Relaxed structures from a DFT study of an N dangling bond (backed by two Si) near the interface of nitrided SiO2 on Si0.75Ge0.25(110) strained to Si

They can include metastable forms and reference structures, such as a clean host or a free molecule. Learned potentials proposed many of the starting structures, and made any amorphous part.

A reaction's end (Ge24H4N8O68Si131), relaxed in r2SCAN:
235
Lattice="10.8886 0 0 0 11.5491 0 -0.7137 -0.4219 31.6983" pbc="T T T"
Si 1.346 7.791 0.515
Si 2.481 5.64 0.698
Si 7.745 1.805 0.862
Si 7.992 5.563 0.941
Si 6.694 7.525 0.906
Si 2.797 9.573 0.867
Si 6.53 11.376 0.91
Si 7.959 9.492 1.02
Si 1.248 11.39 0.956
Si 2.412 1.897 1.066
Si 1.066 3.816 1.1
Si 6.53 3.762 1.081
Ge 10.797 7.634 2.615
Si 9.303 1.8 2.715
Si 3.766 5.729 2.737
Si 9.332 5.72 2.845
Ge 5.082 3.738 2.932
Si 10.59 3.767 2.949
Ge 5.296 7.545 2.854
Si 3.952 9.511 2.877
Si 9.348 9.542 2.892
Si 5.21 11.448 2.867
Si 10.722 11.446 2.863
Si 3.754 1.744 2.978
Si 7.934 1.821 4.673
Si 2.489 5.683 4.721
Si 1.135 7.585 4.722
Si 1.137 3.763 4.806
Si 6.604 3.766 4.787
Si 7.974 5.694 4.782
Si 6.596 7.567 4.846
Ge 2.517 9.513 4.791
Ge 7.965 9.517 4.838
Si 1.086 11.424 4.843
Si 6.578 11.468 4.777
Ge 2.464 1.794 4.931
Ge 9.274 1.799 6.68
Si 5.282 3.773 6.735
Si 3.881 5.667 6.657
Si 9.315 5.705 6.715
Si 10.678 7.609 6.688
Ge 10.691 3.771 6.767
Si 5.229 7.593 6.753
Si 3.893 9.521 6.76
Si 9.309 9.504 6.806
Si 5.277 11.42 6.757
Si 10.651 11.405 6.758
Ge 3.911 1.824 6.861
Ge 2.52 5.671 8.64
Si 1.137 7.617 8.639
Ge 1.145 -0.11 8.709
Si 7.942 1.807 8.678
Si 1.152 3.722 8.73
Si 6.596 3.727 8.672
Ge 7.953 5.683 8.673
Si 6.563 7.619 8.704
Si 2.535 9.498 8.684
Si 7.96 9.51 8.733
Si 6.611 11.428 8.7
Si 2.518 1.834 8.788
Si 9.304 1.802 10.614
Si -0.189 3.695 10.649
Ge 5.231 3.744 10.632
Si 3.881 5.7 10.599
Si -0.17 7.639 10.618
Si 5.232 7.603 10.642
Si 3.842 9.482 10.645
Si -0.222 -0.112 10.671
Ge 5.225 -0.122 10.673
Si 3.836 1.815 10.715
Ge 9.365 5.675 10.658
Si 9.321 9.518 10.659
Si 7.944 1.799 12.54
Ge 2.489 5.677 12.534
Si 1.169 -0.121 12.579
Si 1.145 3.697 12.58
Si 6.596 3.699 12.583
Ge 7.936 5.671 12.638
Si 1.124 7.637 12.588
Si 6.549 7.606 12.589
Si 2.529 9.519 12.596
Ge 7.966 9.515 12.643
Si 6.584 -0.092 12.657
Si 2.525 1.789 12.665
Ge 9.286 1.805 14.509
Si -0.237 3.75 14.47
Si 5.236 3.67 14.485
Ge 3.93 5.657 14.498
Si -0.216 7.598 14.538
Si 5.261 7.646 14.541
Si 3.899 9.557 14.528
Ge -0.174 -0.149 14.55
Si 5.291 -0.117 14.645
Si 3.867 1.766 14.625
Si 9.337 5.673 14.573
Si 9.316 9.493 14.628
Si 1.107 3.728 16.357
Si 6.541 3.693 16.402
Si 2.502 5.597 16.383
Ge 1.273 7.617 16.414
Si 6.665 7.662 16.436
Si 2.423 1.816 16.515
Ge 7.934 1.786 16.539
Ge 7.915 5.643 16.512
Si 2.581 9.593 16.465
Si 1.105 -0.132 16.564
Si 8.079 9.514 16.641
Si 6.591 -0.201 16.669
Si 3.925 5.642 18.195
Si 5.221 7.569 18.233
Si 5.22 3.721 18.306
Si -0.153 3.769 18.306
Si 9.439 5.695 18.329
Si 3.75 1.789 18.442
Si -0.008 7.502 18.383
Si -0.244 -0.076 18.544
Si 5.08 -0.104 18.548
Si 9.347 1.867 18.455
Si 3.799 9.384 18.467
Si 9.483 9.379 18.611
O 0.964 3.964 19.524
O 6.343 4.01 19.52
H 8.489 1.933 19.672
O 3.197 5.837 19.662
O 5.943 7.474 19.711
O 2.751 8.903 19.668
O 0.737 0.209 19.838
O 9.064 5.922 19.947
N 0.657 7.087 19.994
O 8.626 9.028 19.986
O 5.644 0.409 20.069
N 3.17 1.422 20.108
Si 1.681 1.035 20.85
Si 1.862 8.062 20.759
Si 4.632 1.29 21.035
Si 10.293 6.331 20.969
Si 1.062 3.898 21.148
Si 6.015 4.041 21.116
O 4.977 2.84 21.337
Si 3.452 5.672 21.255
Si 5.919 7.136 21.287
O 0.907 2.323 21.501
N 5.198 5.543 21.546
Si 8.552 8.453 21.508
O 1.121 9.229 21.621
O 2.526 4.406 21.672
N -0.208 4.871 21.825
O 7.43 7.317 21.755
O 7.354 3.575 21.922
N 2.828 7.151 21.923
O 9.845 7.564 21.936
O 2.052 0.097 22.102
O 5.148 8.283 22.145
O 8.31 9.759 22.406
O 4.688 0.642 22.508
O 8.246 0.91 22.535
Si 1.731 10.215 22.738
Si 7.818 2.431 23.002
Si 3.803 8.099 23.028
O 3.08 9.517 23.312
Si 8.053 11.031 23.343
Si 10.024 4.499 23.388
O 9.191 3.095 23.586
Si 5.523 0.757 23.886
O 6.485 2.109 23.941
O 8.998 5.653 23.871
O 0.672 10.454 23.9
O 6.544 11.045 23.949
O 0.488 4.475 24.299
O 4.216 7.501 24.488
O 9.06 10.88 24.587
O 6.749 6.821 24.738
O 4.414 0.671 25.079
Si -0.328 10.656 25.119
Si 8.18 6.178 25.17
Si 5.341 6.947 25.523
O 0.793 6.855 25.591
Si 0.932 5.223 25.654
O 9.054 7.355 25.85
O 0.052 0.45 25.946
O 4.871 5.479 25.984
O 2.405 4.696 26.084
H 7.93 5.073 26.105
O -0.183 9.348 26.071
Si -0.361 7.762 26.347
O 4.933 10.052 26.445
Si 4.127 -0.122 26.458
O -0.211 4.8 26.72
Si 3.826 4.681 26.881
O 5.564 7.717 26.946
O 2.596 11.07 26.889
O 4.554 3.237 27.105
Si -0.444 0.826 27.438
O 8.965 0.169 27.579
Si 5.603 9.181 27.628
O 4.768 0.734 27.678
O -0.462 2.407 27.699
O 7.113 9.722 27.841
O -0.27 7.484 27.938
Si -0.162 3.944 28.073
Si 4.874 2.198 28.282
Si 1.89 10.749 28.337
O 3.618 5.246 28.389
O 0.611 0.166 28.485
O 1.507 9.207 28.62
Si 8.202 10.675 28.554
O 1.313 4.114 28.703
O 4.768 9.26 29.039
O 9.669 4.584 29.111
O 6.18 2.266 29.188
Si 0.697 7.891 29.163
O 9.335 9.729 29.207
O 3.581 2.406 29.365
Si 2.317 5.207 29.369
O 1.756 6.704 29.412
O 2.973 11.134 29.498
O 7.468 0.016 29.683
H 3.18 1.534 29.653
O 8.563 2.462 29.939
Si 7.275 1.54 30.2
Si 3.986 10.072 30.237
Si 9.151 3.869 30.466
N -0.103 8.039 30.69
Si 9.678 9.362 30.745
N 2.648 4.655 30.944
Si 3.48 3.134 31.029
O 5.017 10.902 31.15
O 8.136 4.859 31.236
O 3.098 9.134 31.222
O 5.015 3.532 31.337
O -0.509 3.445 31.395
H 5.091 7.132 31.407
O 8.288 8.968 31.445
O -0.556 10.687 31.422
N 2.892 1.768 31.647

A reaction's end (Ge24H4N8O68Si131), relaxed in r2SCAN:
235
Lattice="10.8886 0 0 0 11.5491 0 -0.7137 -0.4219 31.6983" pbc="T T T"
N 3.817 2.191 0.042
Si 1.378 7.772 0.505
Si 2.527 5.622 0.663
Si 7.74 1.822 0.863
Si 6.724 7.494 0.923
Si 2.811 9.562 0.909
Si 1.296 11.409 0.939
Si 2.504 1.906 1.004
Si 8.02 5.527 0.959
Si 6.601 11.353 1.045
Si 1.116 3.8 1.056
Si 6.508 3.768 1.094
Si 8 9.448 1.079
Ge -0.048 7.618 2.619
Si 9.325 1.795 2.706
Si 3.77 5.721 2.733
Si 9.377 5.702 2.843
Si 10.64 3.747 2.918
Ge 5.311 7.527 2.862
Si 3.951 9.481 2.915
Si 9.408 9.531 2.922
Si 5.162 11.447 2.893
Si 10.762 11.452 2.852
Si 3.737 1.761 2.983
Ge 5.083 3.734 2.95
Si 7.949 1.819 4.665
Si 2.505 5.674 4.724
Si 1.15 7.572 4.738
Si 1.152 3.752 4.804
Si 6.617 3.763 4.79
Si 8.002 5.681 4.777
Si 6.621 7.554 4.847
Ge 2.52 9.505 4.823
Ge 7.984 9.51 4.842
Si 6.595 11.463 4.77
Si 1.096 11.422 4.852
Ge 2.475 1.786 4.95
Ge 9.28 1.794 6.68
Si 5.299 3.769 6.742
Si 3.895 5.659 6.659
Si 9.324 5.699 6.719
Si 10.684 7.603 6.696
Ge 10.7 3.765 6.762
Si 5.246 7.585 6.752
Si 3.91 9.514 6.774
Si 9.316 9.5 6.817
Si 5.29 11.415 6.756
Si 10.657 11.402 6.762
Ge 3.927 1.821 6.871
Ge 2.528 5.667 8.639
Si 1.145 7.614 8.644
Ge 1.153 -0.113 8.711
Si 7.948 1.804 8.679
Si 1.159 3.717 8.727
Si 6.603 3.724 8.681
Ge 7.96 5.678 8.677
Si 6.57 7.613 8.707
Si 2.544 9.494 8.692
Si 7.964 9.505 8.74
Si 6.618 11.425 8.703
Si 2.526 1.831 8.793
Si 9.308 1.8 10.616
Si -0.185 3.692 10.646
Ge 5.234 3.741 10.638
Si 3.882 5.697 10.602
Si -0.166 7.637 10.621
Si 5.234 7.6 10.641
Si -0.218 -0.114 10.672
Ge 5.227 -0.124 10.675
Si 3.838 1.813 10.723
Ge 9.37 5.672 10.661
Si 3.846 9.48 10.652
Si 9.325 9.516 10.664
Si 7.944 1.799 12.541
Ge 2.488 5.677 12.534
Si 1.168 -0.121 12.582
Si 1.145 3.696 12.58
Si 6.596 3.699 12.589
Ge 7.937 5.671 12.638
Si 1.123 7.637 12.593
Si 6.55 7.605 12.587
Si 2.528 9.52 12.6
Ge 7.965 9.515 12.646
Si 6.584 -0.091 12.661
Si 2.524 1.789 12.67
Ge 9.281 1.806 14.511
Si 5.231 3.672 14.489
Si -0.242 3.751 14.467
Ge 3.926 5.66 14.498
Si -0.221 7.601 14.54
Si 5.256 7.648 14.534
Si 3.896 9.561 14.53
Ge -0.178 -0.147 14.553
Si 5.288 -0.113 14.65
Si 3.862 1.769 14.631
Si 9.334 5.675 14.575
Si 9.311 9.497 14.632
Si 1.1 3.732 16.354
Si 6.531 3.697 16.409
Si 2.492 5.601 16.378
Ge 1.267 7.624 16.416
Si 6.656 7.67 16.426
Si 2.417 1.82 16.522
Ge 7.926 1.792 16.541
Ge 7.903 5.649 16.509
Si 2.579 9.599 16.467
Si 1.1 -0.128 16.567
Si 8.068 9.522 16.641
Si 6.58 -0.193 16.68
Si 3.913 5.649 18.189
Si 5.21 7.573 18.222
Si 5.205 3.726 18.312
Si -0.164 3.784 18.3
Si 9.424 5.709 18.324
Si -0.023 7.516 18.379
Si -0.255 -0.067 18.543
Si 3.736 1.793 18.457
Si 9.34 1.879 18.455
Si 3.791 9.392 18.473
Si 5.069 -0.097 18.566
Si 9.467 9.392 18.612
O 0.959 3.984 19.51
O 6.326 4.016 19.526
H 8.481 1.945 19.672
O 3.183 5.859 19.652
O 5.96 7.458 19.682
O 2.726 8.925 19.663
O 0.722 0.218 19.838
O 9.043 5.944 19.938
N 0.636 7.106 19.99
O 8.612 9.05 19.989
O 5.624 0.416 20.091
N 3.151 1.425 20.122
Si 1.835 8.086 20.756
Si 1.654 1.051 20.855
Si 10.271 6.349 20.963
Si 4.61 1.299 21.055
Si 1.045 3.919 21.135
Si 5.992 4.052 21.122
Si 3.432 5.694 21.247
O 4.952 2.853 21.345
Si 5.908 7.146 21.263
O 0.88 2.346 21.487
N 5.178 5.561 21.539
Si 8.531 8.47 21.51
O 1.093 9.252 21.62
O 2.507 4.427 21.662
N -0.229 4.885 21.806
O 7.412 7.33 21.752
O 7.329 3.585 21.928
N 2.805 7.173 21.91
O 9.825 7.581 21.933
O 1.998 0.126 22.124
O 5.124 8.315 22.08
O 8.277 9.771 22.413
O 4.659 0.661 22.532
O 8.222 0.917 22.549
Si 1.701 10.233 22.745
Si 7.794 2.441 23.009
Si 3.793 8.135 22.987
O 3.071 9.55 23.28
Si 10.011 4.503 23.371
Si 8.024 11.039 23.356
O 9.173 3.104 23.577
Si 5.496 0.777 23.914
O 8.999 5.666 23.858
O 0.661 10.439 23.934
O 6.465 2.124 23.951
O 6.519 11.061 23.969
O 0.481 4.468 24.267
O 4.224 7.548 24.439
O 9.038 10.874 24.597
O 6.75 6.825 24.691
O 4.394 0.698 25.111
Si -0.356 10.631 25.142
Si 8.159 6.157 25.155
Si 5.334 6.955 25.461
Si 0.918 5.2 25.633
O 0.769 6.835 25.588
O 4.835 5.502 25.904
O 9.025 7.306 25.893
O 0.009 0.408 25.998
O 2.388 4.67 26.044
H 7.875 5.032 26.053
O -0.233 9.314 26.084
Si -0.383 7.725 26.361
Si 4.103 -0.06 26.513
O 4.915 10.109 26.483
O -0.242 4.769 26.683
Si 3.821 4.688 26.832
O 5.572 7.732 26.878
O 2.574 11.085 26.926
O 4.586 3.268 27.031
Si -0.452 0.82 27.49
Si 5.599 9.171 27.587
O 8.927 0.222 27.674
O 4.705 0.801 27.734
O -0.434 2.399 27.719
O 7.103 9.716 27.848
O -0.263 7.451 27.953
Si -0.167 3.952 28.059
Si 4.793 2.299 28.317
O 3.594 5.34 28.301
Si 1.882 10.749 28.373
O 0.586 0.139 28.539
O 1.495 9.196 28.635
Si 8.169 10.675 28.576
O 1.29 4.18 28.684
O 4.783 9.178 29.024
O 6.193 2.29 29.143
O 9.628 4.557 29.085
Si 0.705 7.867 29.174
O 9.298 9.744 29.241
O 3.627 2.726 29.32
Si 2.354 5.206 29.354
O 1.783 6.714 29.468
O 2.98 11.05 29.541
O 7.326 -0.014 29.707
O 8.596 2.398 29.957
Si 7.236 1.59 30.177
Si 3.976 9.973 30.192
H 6.032 10.978 30.42
Si 9.162 3.837 30.453
N -0.107 8.031 30.699
Si 9.688 9.361 30.765
Si 3.553 3.099 30.913
N 2.675 4.638 30.93
O 5.235 10.778 31.019
O 8.136 4.8 31.242
O 5.062 3.588 31.346
O -0.477 3.442 31.363
H 5.149 7.132 31.406
O 3.242 9.149 31.351
O -0.528 10.681 31.426
O 8.285 9.002 31.468

A reaction's end (Ge24H4N8O68Si131), relaxed in r2SCAN:
235
Lattice="10.8886 0 0 0 11.5491 0 -0.7137 -0.4219 31.6983" pbc="T T T"
N 3.786 2.215 0.019
Si 1.344 7.764 0.531
Si 2.522 5.627 0.667
Si 7.712 1.818 0.869
Si 6.777 7.541 0.874
Si 2.8 9.537 0.882
Si 1.339 11.428 0.862
Si 2.522 1.927 1.033
Si 8.024 5.545 0.954
Si 6.533 11.373 0.957
Si 1.113 3.802 1.06
Si 6.517 3.784 1.083
Si 8.006 9.534 1.081
Ge 10.81 7.621 2.631
Si 9.309 1.798 2.685
Si 3.787 5.743 2.721
Ge 5.337 7.555 2.816
Si 10.742 11.448 2.761
Ge 5.089 3.748 2.938
Si 10.625 3.75 2.911
Si 9.362 5.704 2.851
Si 3.964 9.504 2.887
Si 9.383 9.536 2.937
Si 5.206 11.45 2.893
Si 3.771 1.756 2.995
Si 7.95 1.822 4.66
Si 2.51 5.688 4.71
Si 1.149 7.581 4.731
Si 1.154 3.764 4.787
Si 6.617 3.768 4.783
Si 7.992 5.69 4.78
Si 6.616 7.568 4.827
Ge 2.524 9.511 4.791
Si 1.094 11.426 4.778
Si 6.592 11.471 4.786
Ge 2.47 1.793 4.934
Ge 7.98 9.522 4.862
Si 3.895 5.668 6.65
Ge 9.286 1.803 6.667
Si 5.294 3.773 6.731
Ge 10.703 3.777 6.749
Si 9.323 5.709 6.715
Si 5.241 7.596 6.734
Si 10.686 7.611 6.693
Si 10.664 11.409 6.714
Si 3.903 9.525 6.757
Si 9.322 9.509 6.82
Si 5.286 11.425 6.762
Ge 3.918 1.827 6.863
Ge 2.53 5.675 8.632
Si 1.146 7.621 8.64
Ge 1.151 -0.104 8.681
Si 6.617 -0.115 8.704
Si 7.952 1.812 8.669
Si 1.158 3.727 8.719
Si 6.602 3.729 8.67
Ge 7.956 5.686 8.67
Si 6.568 7.625 8.692
Si 2.542 9.503 8.679
Si 7.966 9.516 8.739
Si 2.523 1.839 8.786
Si 9.308 1.808 10.608
Si -0.186 3.701 10.638
Ge 5.235 3.748 10.631
Si 3.885 5.705 10.595
Si -0.167 7.644 10.617
Si 5.234 7.61 10.63
Si 3.845 9.489 10.642
Si -0.217 -0.106 10.652
Ge 5.227 -0.115 10.675
Si 3.836 1.821 10.717
Ge 9.367 5.68 10.655
Si 9.325 9.524 10.662
Si 7.945 1.806 12.536
Ge 2.489 5.685 12.528
Si 1.167 -0.113 12.568
Si 1.144 3.705 12.573
Si 6.595 3.706 12.584
Ge 7.936 5.679 12.634
Si 1.123 7.644 12.589
Si 6.55 7.614 12.579
Si 2.528 9.528 12.592
Ge 7.966 9.523 12.646
Si 6.583 -0.083 12.659
Si 2.523 1.797 12.665
Ge -0.176 -0.141 14.544
Ge 9.282 1.812 14.506
Si 5.231 3.679 14.486
Si -0.241 3.758 14.462
Ge 3.926 5.667 14.494
Si -0.221 7.608 14.538
Si 5.256 7.656 14.528
Si 3.895 9.568 14.526
Si 5.287 -0.106 14.648
Si 3.861 1.776 14.629
Si 9.332 5.682 14.572
Si 9.311 9.503 14.634
Si 1.101 3.738 16.35
Si 6.53 3.702 16.407
Si 2.493 5.608 16.377
Ge 1.266 7.63 16.416
Si 6.654 7.676 16.423
Si 2.417 1.825 16.522
Ge 7.928 1.798 16.537
Ge 7.902 5.655 16.509
Si 2.581 9.603 16.467
Si 1.1 -0.124 16.562
Si 8.068 9.527 16.647
Si 6.582 -0.187 16.678
Si 3.914 5.652 18.188
Si 5.214 7.575 18.222
Si 5.202 3.725 18.311
Si -0.163 3.791 18.296
Si 9.424 5.716 18.324
Si -0.025 7.525 18.381
Si -0.252 -0.061 18.541
Si 3.736 1.791 18.459
Si 9.343 1.885 18.452
Si 3.792 9.394 18.476
Si 5.073 -0.095 18.564
Si 9.466 9.401 18.622
O 0.964 3.99 19.506
O 6.32 4.006 19.531
H 8.487 1.95 19.67
O 3.185 5.867 19.654
O 5.974 7.454 19.679
O 2.726 8.935 19.672
O 0.725 0.219 19.84
O 9.043 5.952 19.941
N 0.637 7.113 19.994
O 8.624 9.073 20.016
O 5.631 0.416 20.091
N 3.157 1.419 20.129
Si 1.836 8.091 20.76
Si 1.656 1.053 20.856
Si 10.273 6.351 20.963
Si 4.617 1.292 21.059
Si 1.049 3.923 21.129
Si 5.988 4.048 21.125
Si 3.435 5.7 21.246
Si 5.918 7.144 21.259
O 4.954 2.846 21.362
O 0.882 2.351 21.484
N 5.181 5.561 21.539
Si 8.542 8.472 21.527
O 1.095 9.254 21.635
O 2.509 4.432 21.662
N -0.229 4.883 21.802
O 7.419 7.334 21.759
O 7.328 3.583 21.932
N 2.81 7.179 21.913
O 9.833 7.576 21.945
O 1.985 0.138 22.138
O 5.135 8.314 22.076
O 4.676 0.641 22.535
O 8.216 0.91 22.548
O 8.304 9.757 22.463
Si 1.717 10.236 22.75
Si 7.79 2.436 23.007
Si 3.805 8.139 22.983
O 3.096 9.563 23.266
Si 10.008 4.492 23.361
Si 8.042 11.044 23.375
O 9.174 3.09 23.575
Si 5.503 0.765 23.921
O 8.99 5.649 23.851
O 6.465 2.118 23.957
O 0.708 10.426 23.973
O 6.54 11.06 24.004
O 0.479 4.442 24.257
O 4.225 7.564 24.443
O 9.082 10.93 24.609
O 6.74 6.825 24.707
O 4.389 0.681 25.112
Si 8.136 6.119 25.148
Si -0.335 10.586 25.158
Si 5.322 6.963 25.475
Si 0.921 5.149 25.632
O 0.763 6.784 25.604
O 4.815 5.503 25.889
O 9.011 7.242 25.914
O 2.389 4.618 26.047
H 7.84 4.974 26.017
O 0.079 0.319 26.091
O -0.258 9.253 26.071
Si -0.399 7.664 26.368
Si 4.087 -0.047 26.525
O 4.816 10.082 26.526
O -0.246 4.693 26.669
Si 3.829 4.671 26.83
O 5.54 7.734 26.897
O 4.621 3.268 27.04
O 2.522 11.153 26.954
Si -0.52 0.812 27.482
O 8.909 0.181 27.648
Si 5.548 9.167 27.631
O 4.684 0.807 27.739
O -0.384 2.355 27.775
O 7.06 9.728 27.817
O -0.279 7.396 27.96
Si -0.158 3.941 28.078
Si 4.808 2.299 28.336
O 3.597 5.338 28.29
Si 1.955 10.669 28.386
O 1.442 9.169 28.569
Si 8.12 10.652 28.586
O 0.538 0.079 28.672
O 1.297 4.178 28.687
O 9.62 4.525 29.084
O 4.771 9.184 29.072
O 6.199 2.256 29.159
Si 0.693 7.826 29.172
O 9.282 9.698 29.186
O 3.629 2.748 29.314
Si 2.37 5.202 29.355
O 1.791 6.706 29.45
H 0.184 -0.089 29.612
O 2.96 11.014 29.574
O 7.419 -0.02 29.73
O 8.586 2.376 29.971
Si 7.229 1.534 30.205
Si 4.01 9.982 30.294
Si 9.161 3.806 30.465
N -0.106 8.031 30.69
Si 9.748 9.399 30.713
Si 3.555 3.116 30.912
N 2.678 4.654 30.932
O -0.293 10.782 31.107
O 5.038 10.807 31.196
O -0.452 3.409 31.342
O 5.062 3.604 31.339
O 8.168 4.797 31.255
O 3.12 9.027 31.256
H 5.19 7.158 31.364
O 8.439 9.2 31.586

A reaction's end (Ge24H4N8O68Si131), relaxed in HSE06:
235
Lattice="10.8886 0 0 0 11.5491 0 -0.7137 -0.4219 31.6983" pbc="T T T"
Si 1.351 7.797 0.527
Si 2.482 5.648 0.71
Si 7.732 1.8 0.876
Si 6.704 7.525 0.922
Si 2.801 9.577 0.881
Si 6.529 11.365 0.929
Si 7.993 5.561 0.951
Si 7.967 9.49 1.045
Si 1.255 11.396 0.975
Si 2.412 1.907 1.068
Si 1.065 3.826 1.108
Si 6.529 3.763 1.098
Ge 10.802 7.636 2.626
Si 9.3 1.802 2.72
Si 3.765 5.734 2.746
Ge 5.079 3.741 2.948
Si 9.335 5.722 2.853
Ge 5.3 7.546 2.865
Si 3.955 9.512 2.89
Si 9.357 9.545 2.91
Si 5.208 11.449 2.88
Si 10.723 11.452 2.874
Si 3.753 1.745 2.978
Si 10.589 3.768 2.956
Si 7.934 1.823 4.677
Si 2.491 5.685 4.728
Si 1.136 7.585 4.731
Si 1.14 3.765 4.809
Si 6.609 3.769 4.795
Si 7.978 5.696 4.787
Ge 2.517 9.515 4.8
Ge 7.966 9.52 4.849
Si 6.578 11.471 4.785
Ge 2.465 1.795 4.935
Si 6.6 7.567 4.857
Si 1.085 11.427 4.852
Ge 9.275 1.799 6.681
Si 5.287 3.777 6.739
Si 3.885 5.668 6.658
Si 9.318 5.708 6.716
Si 10.679 7.61 6.693
Ge 10.693 3.772 6.77
Si 5.231 7.594 6.758
Si 3.898 9.521 6.764
Si 9.311 9.504 6.814
Si 5.281 11.42 6.762
Si 10.651 11.405 6.764
Ge 3.916 1.827 6.864
Ge 2.522 5.672 8.638
Si 1.139 7.619 8.639
Ge 1.149 -0.111 8.71
Si 7.943 1.807 8.678
Si 1.155 3.721 8.733
Si 6.599 3.727 8.674
Ge 7.955 5.684 8.674
Si 6.564 7.621 8.706
Si 2.539 9.496 8.685
Si 7.961 9.51 8.736
Si 6.614 11.428 8.702
Si 2.52 1.836 8.789
Si 9.306 1.801 10.61
Si -0.187 3.691 10.648
Ge 5.231 3.743 10.632
Si 3.882 5.702 10.597
Si -0.166 7.642 10.616
Si 5.233 7.603 10.641
Si 3.843 9.478 10.643
Si -0.221 -0.112 10.669
Ge 5.224 -0.124 10.672
Si 3.835 1.815 10.715
Ge 9.37 5.675 10.657
Si 9.324 9.518 10.657
Si 7.945 1.798 12.531
Ge 2.488 5.678 12.528
Si 1.172 -0.122 12.573
Si 1.147 3.694 12.577
Si 6.599 3.696 12.58
Ge 7.939 5.67 12.635
Si 1.123 7.639 12.585
Si 6.55 7.605 12.585
Si 2.53 9.518 12.591
Ge 7.966 9.515 12.639
Si 6.585 -0.091 12.654
Si 2.526 1.788 12.662
Ge -0.172 -0.151 14.544
Ge 9.287 1.804 14.498
Si -0.234 3.749 14.464
Si 5.237 3.667 14.478
Ge 3.934 5.656 14.489
Si -0.217 7.598 14.531
Si 5.262 7.648 14.533
Si 3.901 9.558 14.518
Si 5.293 -0.118 14.639
Si 3.87 1.764 14.618
Si 9.341 5.672 14.568
Si 9.315 9.492 14.622
Si 1.112 3.726 16.35
Si 6.54 3.692 16.395
Si 2.503 5.594 16.37
Ge 1.277 7.618 16.402
Si 6.667 7.664 16.424
Si 2.427 1.815 16.504
Ge 7.93 1.783 16.524
Ge 7.915 5.644 16.503
Si 2.582 9.596 16.451
Si 1.11 -0.13 16.555
Si 8.078 9.515 16.631
Si 6.586 -0.204 16.662
Si 3.925 5.639 18.181
Si 5.215 7.568 18.214
Si 5.214 3.715 18.295
Si -0.154 3.77 18.292
Si 9.448 5.7 18.315
Si 3.749 1.783 18.435
Si 9.348 1.868 18.433
Si -0.003 7.508 18.375
Si 3.796 9.383 18.45
Si -0.241 -0.07 18.529
Si 5.073 -0.109 18.54
Si 9.486 9.385 18.593
O 0.944 3.965 19.522
O 6.334 4.002 19.506
O 3.198 5.839 19.644
O 2.748 8.904 19.648
H 8.496 1.93 19.652
O 5.929 7.476 19.691
O 0.725 0.228 19.828
O 9.078 5.919 19.931
N 0.659 7.094 19.983
O 8.63 9.04 19.965
O 5.631 0.401 20.059
N 3.166 1.414 20.094
Si 1.868 8.066 20.745
Si 1.676 1.04 20.841
Si 4.625 1.286 21.023
Si 10.296 6.338 20.956
Si 1.058 3.906 21.142
Si 6.005 4.035 21.099
Si 3.453 5.677 21.235
O 4.964 2.839 21.313
Si 5.917 7.134 21.263
O 0.918 2.332 21.497
N 5.197 5.541 21.522
Si 8.548 8.461 21.482
O 1.131 9.228 21.612
O 2.521 4.42 21.657
O 7.429 7.324 21.721
N -0.205 4.883 21.824
O 7.337 3.565 21.908
N 2.838 7.157 21.903
O 9.838 7.573 21.912
O 2.044 0.097 22.088
O 5.155 8.277 22.129
O 8.302 9.767 22.377
O 4.692 0.653 22.502
O 8.247 0.916 22.523
Si 1.739 10.215 22.727
Si 7.814 2.433 22.99
Si 3.813 8.101 23.01
O 3.092 9.519 23.286
Si 8.057 11.034 23.32
Si 10.019 4.507 23.382
O 9.182 3.105 23.565
Si 5.53 0.758 23.878
O 6.49 2.108 23.935
O 8.993 5.655 23.872
O 0.695 10.446 23.902
O 6.554 11.05 23.932
O 0.475 4.472 24.3
O 4.227 7.518 24.473
O 9.076 10.875 24.552
O 6.746 6.809 24.755
O 4.429 0.663 25.076
Si -0.324 10.639 25.105
Si 8.173 6.158 25.178
Si 5.333 6.959 25.523
O 0.784 6.829 25.616
Si 0.919 5.199 25.664
O 0.049 0.422 25.949
O 9.047 7.32 25.877
O 4.834 5.504 25.985
O -0.198 9.32 26.041
O 2.391 4.669 26.092
H 7.922 5.037 26.092
Si -0.37 7.744 26.356
Si 4.141 -0.11 26.465
O 4.967 10.08 26.477
O -0.218 4.765 26.726
Si 3.809 4.694 26.89
O 5.556 7.73 26.942
O 2.616 11.057 26.893
O 4.572 3.274 27.131
Si -0.433 0.802 27.442
O 8.978 0.146 27.591
Si 5.613 9.181 27.648
O 4.753 0.772 27.674
O -0.453 2.38 27.712
O -0.275 7.498 27.95
O 7.126 9.703 27.875
Si -0.171 3.92 28.084
Si 4.876 2.223 28.297
Si 1.911 10.736 28.339
O 3.585 5.266 28.389
O 0.631 0.151 28.48
O 1.515 9.199 28.624
Si 8.208 10.669 28.574
O 1.294 4.114 28.726
O 9.648 4.56 29.107
O 4.778 9.245 29.057
O 6.181 2.268 29.204
Si 0.691 7.898 29.176
O 9.337 9.733 29.241
O 3.588 2.431 29.38
Si 2.298 5.21 29.381
O 1.732 6.701 29.434
O 2.99 11.116 29.501
O 7.47 0.023 29.687
H 3.183 1.57 29.681
O 8.56 2.456 29.981
Si 7.27 1.538 30.215
Si 3.993 10.058 30.251
Si 9.143 3.872 30.479
N -0.097 8.047 30.709
Si 9.683 9.366 30.774
Si 3.478 3.152 31.044
N 2.646 4.669 30.956
O 8.128 4.864 31.242
O 3.097 9.134 31.238
O 5.022 10.879 31.17
O -0.512 3.477 31.409
O 5.009 3.542 31.362
H 5.107 7.14 31.42
O -0.55 10.687 31.45
O 8.299 8.969 31.477
N 2.88 1.782 31.641
